compound, symmetry, case, method, remark, surface energy [J/m²]
ZnMgSi₂O₆(110), "C2/c, no. 15", 12.9 Å thick film, HSE12, doubtful: it includes the strain energy of another functional's geometry, 0.94
Ga₅Co₂Hf(100), "I4/mmm, no. 139", 3.9 Å thick film, r²SCAN, -, 1.60
YScMn2CSi2, Cm, "(010) surface, 5.5 Å film", PBEsol, -, 2.35
Mg4AlSn, P4/mmm, "(101) surface, 7.7 Å film", vdW-DF-C09, doubtful: it includes the strain energy of another functional's geometry, 0.67
Ti2MoPd, Fm-3m, "(110) surface, 8.8 Å film", HSE06, doubtful: it includes the strain energy of another functional's geometry, 2.40
RuZr₂Ge₂(100), "P4/mbm, no. 127", 16.1 Å thick film, HSE06, doubtful: it includes the strain energy of another functional's geometry, 2.16
Al₄Co₃Mn(110), "P4/mmm, no. 123", 4.0 Å thick film, PET-OMat-S (machine-learned potential), -, 2.01
ZnMg₄Se₅(11-20), "R3m, no. 160", 6.2 Å thick film, LDA, doubtful: it includes the strain energy of another functional's geometry, 0.63